First-principles data

We ran DD-PBE0 on HSE06 geometries on the S-Sn pair (SSi–SnSi) in Si (charge +1, spin 1/2, about C3v symmetry, nucleus: Si with 4 Si at 2.35 to 2.37 Å, 3.76 Å from the atom with the most spin, mean of 6 alike) (remark: probably depends on the cell's size) and found that its local spin population from Voronoi analysis is 0.012 electrons.